Computed values

1. NbAl3 (I4/mmm, No. 139): DFT-r2SCAN incompressibility 136 GPa